Computed values

Compound  Space group  System  Functional  Remark  Result
a single Os adatom on Pt(100)  -  -  GGA-PBEsol  the same calculation in r2SCAN+rVV10 missed its lab check on barriers; the adatom is metastable, as it's lower once it enters or rearranges the surface  activation energy for adatom hopping along the easiest direction 1.689 eV; barrier for replacement of a surface-layer atom by the adatom (exchange process) 0.068 eV
dimerized Si(100) slab (2×1 reconstruction, one terminal H per dimer atom)  -  band of the rock of CH3 bonded to C (mixed with the skeletal bend at Mo bonded to three N and Si; skeletal bend at C bonded to three C and N; the 4th highest in wavenumber of 5 such; one mode per cell) at the reacting site after the step Si-H* + Mo(NtBu)2(NMe2)2 → Si-Mo(NtBu)2(NMe2)* + HNMe2, cell area 1.2 nm²  GGA-PBEsol  not checked against measurements; the product may have lower forms  infrared band strength per cell for out-of-plane polarisation 0.1 km/mol
amorphous In-Ga-Zn oxide (In:Ga:Zn = 3:1:1)  -  Ga atom (bonded to 4 O; 3.86 Å from the defect) at an O vacancy (charge +2; the missing O was bonded to 2 In and 1 Ga; nearest metals Ga at 2.1 Å, In at 2.2 Å, In at 2.3 Å, In at 3.2 Å and Zn at 3.3 Å)  LAK on r2SCAN geometries  such values missed their lab check; a learned potential made the glass; includes a lasting rearrangement of the glass  ⁷¹Ga C_Q -18.2 MHz
isolated In adatom on clean β-Mo2N(001)  -  -  transition-state theory on rev-vdW-DF2  the same calculation in r2SCAN+rVV10 missed its lab check on barriers  hop frequency per pathway in the easiest direction at 25 °C 6700 s⁻¹; hop frequency per pathway in the easiest direction at 100 °C 380000 s⁻¹; hop frequency per pathway in the easiest direction at 250 °C 3.7e+07 s⁻¹; hop frequency per pathway in the easiest direction at 400 °C 4.8e+08 s⁻¹
amorphous phase of In-Ga-Zn-O with 1:4:1 cation stoichiometry  -  O atom (bonded to 1 Ga and 2 Zn; 3.57 Å from the defect) at an O vacancy holding one H (charge -1; as H on metal; the missing O was bonded to 1 In, 1 Ga and 1 Zn; nearest metals Zn at 2.2 Å, Ga at 2.2 Å, In at 2.5 Å, Ga at 2.8 Å and Zn at 3.1 Å)  HSE06 on r2SCAN geometries  such values missed their lab check; a learned potential made the glass; it may ionize in a larger cell; metals trap two of the electrons, and in HSE06 such forms are almost never as stable as charge +1; the sign means little, as η is near 1  electric quadrupole coupling constant C_Q of the O-17 nucleus -3.54 MHz
amorphous sp²-bonded BN  -  reaction B-N + HCl → B-Cl + H-N of one molecule with one B-N bond, at one 1.45 Å bond picked for a low transition state, with the attacked B bonded to 3 N, and the leaving N to 3 B at angles of 112° and 115° to the bond  r2SCAN on r2SCAN+rVV10 geometries  the same calculation in r2SCAN+rVV10 missed its lab check on reaction energies; the glass is a bond-switching model; the molecule falls apart with next to no barrier; the attacked bond doesn't fully break  reaction energy relative to the gas-phase molecule and the pristine glass (negative = exothermic) -0.68 eV
monoclinic zirconium(IV) oxide  P21/c  point defect W_{Zr}, charge +1, spin 1/2, about C1 symmetry, nucleus: W with 7 O at 1.91 to 2.24 Å, part of the defect and with the most spin  HSE  -  atomic spin population (Voronoi partitioning) 0.760 electrons; site-projected net spin of s character (PAW sphere) 0.042 electrons; integrated p spin density inside the atomic PAW sphere 0.003 electrons; d-projected spin magnetization within the atom's PAW sphere 0.737 electrons
amorphous In-Ga-Zn oxide (In:Ga:Zn = 2:1:3)  -  O atom (neighbours Ga at 1.82 Å (which has 5 O), In at 2.09 Å (5 O), In at 2.17 Å (5 O)), defect-free, quenched sample 2, 1 eV broadening, energy scale calibrated to ZnO's measured peak  LAK with a full core hole on r2SCAN geometries  such values missed their lab check; a learned potential made the glass  energy of the 5th of 5 peaks in the oxygen K-edge X-ray absorption spectrum 544.3 eV
α-cristobalite SiO2(101) with 4.9 single silanols per nm²  -  band of the twist of CH2 bonded to C and N (mixed with the twist of CH2 bonded to two C; the lower in wavenumber of 2 such; one mode per cell) at the reacting site after the step O-H* + SiMe3(NC4H8) → O-SiMe2(NC4H8)* + CH4, 1.6 nm² cell  GGA-PBEsol  not checked against measurements; the product may have lower forms; rough, from few k-points  in-plane IR intensity per cell (x + y) 3.5 km/mol
Ir(111), with a quarter layer of O in fcc hollows (2×2)  -  surface O atom (bonded to Ir, and to Si of the adsorbate; 0.8 Å above the adsorbate-free surface's top heavy atom) beside reacted SiBr4 (split into Br2Si (on Ir and O) and 2 × Br (on Ir)), coverage 0.98 per nm²  r2SCAN ΔSCF on r2SCAN+rVV10 geometries  its lab check passed, but had no case like this; other products may be lower  O 1s binding energy (referenced to the Fermi level, calibrated to one measured line) 529.16 eV
reaction Rh(Cp)* → Rh(cyclo[CCHCHCHCH])* + H* on Si-terminated MnP-type RhSi(011) (axes b < a < c) precovered with 15.2 Si per nm²  -  surface cell area 1.58 nm²  harmonic transition-state theory on r2SCAN+rVV10//rev-vdW-DF2  the same calculation in rev-vdW-DF2 missed its lab check on clean surfaces' barriers; the surface itself rearranges  200 °C forward rate constant, log10(k/s⁻¹) 0.2; 300 °C forward rate constant, log10(k/s⁻¹) 2.3; 400 °C forward rate constant, log10(k/s⁻¹) 3.8
gas-phase oxidative addition of CH3OH to CoCl2 to form CoH(CH3O)Cl2  -  -  PBE0-D3(BJ)//ωB97X-D3(BJ)  the same calculation in ωB97M-V missed its lab check on transition metals' reaction enthalpies; a species has a lower, rearranged form; a species is a high-lying doublet, not what would really form  ΔH_rxn at 298 K 214.0 kJ mol⁻¹
lone Ir ad-atom on Au(111)  -  -  r2SCAN+rVV10  this method missed its lab check on barriers; functionals disagree on its spin  activation energy for adatom hopping along the easiest direction 0.115 eV; barrier for replacement of a surface-layer atom by the adatom (exchange process) 0.638 eV
sinoite (disilicon dinitride oxide)  -  point defect Sc_{Si}, charge +1, spin 1, about C1 symmetry, nucleus: Sc with 1 O at 1.85 Å and 4 N at 1.97 to 2.87 Å, part of the defect, 2.17 Å from the atom with the most spin  PBEsol on HSE06 geometries  transition-metal guests' couplings missed their lab check  Fermi contact hyperfine coupling of ⁴⁵Sc -5.60 MHz; (A∥ − a_iso)/2 for the ⁴⁵Sc nucleus 0.16 MHz
F absorbed interstitially beneath the Ru/Si mixed-terminated RuSi(110) surface (CsCl-type structure)  -  F adlayer at 9.6 at./nm² (7 at./cell), most weakly held atom buried at its energetically preferred site 2.15–4.3 Å down, rest of the layer still on the surface  rev-vdW-DF2  -  maximum host-atom displacement induced by all F atoms in the cell 1.11 Å; energy needed to deform the host lattice to accommodate all F atoms in the cell 7.02 eV
α-aluminum(III) oxide  -  F_{O}-V_{O} complex, μ_tot(q = 0) = 1 μB, μ_tot(q = -1) = 0 μB  r²SCAN  such energies were too low in their lab check  vertical photoionisation energy for electron release from charge state -1 2.08 eV; vertical transition energy for radiative hole capture, initial charge state -1 5.07 eV
reaction Al(CH3CH(CH2)CH3)3* → Al(CH3CH(CH2)CH3)2* + CH3CH(CH2)CH3* on Al-terminated RuAl(100) precovered with 1.9 (EtCp) per nm²  -  surface cell area 1.61 nm²  harmonic transition-state theory on RPBE//rev-vdW-DF2  counts from the reactant's rearranged layer; the top may be too high, as its layer is in a higher form than the reactant's; the search may have missed a lower arrangement of the layer; any barrier to entering the layer is left out; may be too fast, as any rise to the separated fragments isn't counted  log10(sr) at 300 °C, with sr the reactive sticking coefficient without blocking by the layer -28.1
4H-carborundum  -  Mg_{Si}-Mg_{Si} complex, 4H polytype, charge 0, spin 2, on the hexagonal site of Si and the quasi-cubic site of Si, about C1 symmetry, nucleus: Mg with 4 C at 2.05 to 2.15 Å, part of the defect, 2.09 Å from the atom with the most spin  PBEsol on HSE06 geometries  a state with opposed spins is lower; the ground state is unsure  ²⁵Mg NQCC -10.1 MHz; atomic spin population (Voronoi partitioning) 0.079 electrons
gas-phase ligand exchange PtH(CH3)2Cp + BH3 → PtH2(CH3)Cp + BH2CH3  -  -  ωB97X-D3(BJ)  -  entropy of the singlet transition state relative to the separated reactants at 298 K and 1 bar -156.4 J/(mol K); ZPE(TS) − ΣZPE(isolated reactants) for the singlet path 9.7 kJ mol⁻¹
CH3CH2OH* → CH3CH2O* + H* step on the (0001) facet of Ru precovered with 1.3 DMBD per nm²  -  1.59 nm² cell, dmbd: 2,3-dimethylbutadiene  RPBE//rev-vdW-DF2  any barrier to entering the layer is left out  ETS − E(gas-phase reactant) 0.94 eV
Zn2SnO4 (P4122) doped with Zr on 6.25% of the Sn sites (7.7×10²⁰ cm⁻³)  -  periodically doped with neutral impurities, r2SCAN cell parameters from before doping, excluding SOC  LAK on r2SCAN geometries  not checked against measurements  number of itinerant carriers in the host bands per dopant 0.00
the reaction AlH2(N(CH3)3)* → AlH(N(CH3)3)* + H* on Al/Cu-terminated θ-CuAl2(101)  -  -  RPBE//rev-vdW-DF2  -  forward barrier Ea,fwd, referenced to the adsorbed reactant 0.22 eV
tetragonal (P42/nmc) HfO2 with Mg on 6.25% of the cation sites and Mo on 6.25% of the cation sites  -  stress-free, one quasi-random Hf28Mg2Mo2O64 cell  r2SCAN+rVV10  not checked against measurements; the tetragonal cell is distorted, and is tetragonal only on average  ⟨ε∞⟩ 4.84
Cu (copper)  Fm-3m  vacancy-mediated Sb diffusion, substituting for Cu, as a complex with a vacant Cu site  r²SCAN  -  q_Bader(Sb) at the transition state 0.12 e; Sb magnetic moment at the saddle point 0 μ_B; saddle-point relaxation volume 8.9 Å3; d_min(Sb-Cu) at the TS 2.56 Å